Calculated properties

According to GGA-PBEsol, indium substituting for palladium in L12 Pd3Fe (on 1 of 24 sublattice sites) has an electronic density of states near the Fermi level (within about 0.4 eV) of 1.018 states/eV per atom, a spin polarisation of the electronic states near the Fermi level of -58.00 %, a total spin magnetic moment of the cell of 33.26 μB and a maximum local spin moment of 3.322 μB.
According to r2SCAN meta-GGA, a neutral vacant tungsten site (site 1 of 3) in W3NbSSe7 [Pm] (24-atom simulation cell) (remark: doubtful: the cell, or its vacuum, may be too small for this result) has an electronic density of states near the Fermi level (within about 0.4 eV) of 0.160 states/eV per atom.
According to HISS, O substituting for F in a sheet of TiF (1 in 18) has an electronic density of states near the Fermi level (within about 0.4 eV) of 0.075 states/eV per atom.
According to DFT-LDA, gold substituting for nickel in NiRuSc2 [P4/mmm] (on 1 of 8 sublattice sites) has an electronic density of states near the Fermi level (within about 0.4 eV) of 0.469 states/eV per atom.
According to r²SCAN-L, Al3Pt2 [P-3m1] has an electronic density of states near the Fermi level (within about 0.4 eV) of 0.189 states/eV per atom.
According to mBEEF, Zr6SiGe5 [C2] has an electronic density of states near the Fermi level (within about 0.4 eV) of 0.358 states/eV per atom.
At the HISS level, Sc3Rh2Al [P4/mmm] shows an electronic density of states near the Fermi level (within about 0.4 eV) of 0.292 states/eV per atom.
At the MS-B86bl level, neutral antisite carbon on the nitrogen sublattice (next to 4 Ta) in NbTa3C2N2 [P3m1] (32-atom simulation cell) shows an electronic density of states near the Fermi level (within about 0.4 eV) of 0.560 states/eV per atom.
According to HSE06 hybrid DFT, V4Ca5SrO14 [Amm2] has an electronic density of states near the Fermi level (within about 0.4 eV) of 0.221 states/eV per atom.
According to r2SCAN meta-GGA, nitrogen substituting for oxygen in tetragonal Rh2NiO4 (on 1 of 16 sublattice sites) (remark: doubtful: the cell isn't fully relaxed) has an electronic density of states near the Fermi level (within about 0.4 eV) of 0.247 states/eV per atom, a spin polarisation of the electronic states near the Fermi level of -36.81 %, a total spin magnetic moment of the cell of 8.995 μB and a maximum local spin moment of 1.617 μB.
At the MS-PBEl level, Mg3Si2 [P4_32_12] shows an electronic density of states near the Fermi level (within about 0.4 eV) of 0.281 states/eV per atom.
At the r2SCAN meta-GGA level, Pd2Pt3Ba8 [C2/m] shows an electronic density of states near the Fermi level (within about 0.4 eV) of 0.514 states/eV per atom.
At the r²SCAN+rVV10+SOC level, tin substituting for zinc in ZnRhMg [I4mm] (on 1 of 9 sublattice sites) shows an electronic density of states near the Fermi level (within about 0.4 eV) of 0.285 states/eV per atom.
According to HSE12s, MoW3GeSi7 [Imm2] has an electronic density of states near the Fermi level (within about 0.4 eV) of 0.073 states/eV per atom.
At the GGA-PBEsol level, Co6V7 [R-3m] shows an electronic density of states near the Fermi level (within about 0.4 eV) of 1.189 states/eV per atom, a G_VRH of 128.6 GPa, an E_Hill of 328.8 GPa, a C11 of 454.0 GPa, a C12 of 133.4 GPa and a C13 of 160.9 GPa.
At the r²SCAN+rVV10 level, In4AgPd3Ba2 [C222] shows an electronic density of states near the Fermi level (within about 0.4 eV) of 0.547 states/eV per atom.